[r²SCAN] Fe6Ga (R-3m): largest atom-resolved magnetic moment = 2.77 Bohr magnetons, saturation magnetisation μ_0M_s = 2.13 T, absolute spin polarisation at the Fermi level = 22 %, min(E_non-FM) − E_FM = 68 meV per magnetic atom
[r²SCAN] Ag3Ni2O6 (P63/mcm): largest atom-resolved magnetic moment = 0.11 Bohr magnetons, saturation magnetisation μ_0M_s = 0.09 T, absolute spin polarisation at the Fermi level = 96 %, min(E_non-FM) − E_FM = 18 meV per magnetic atom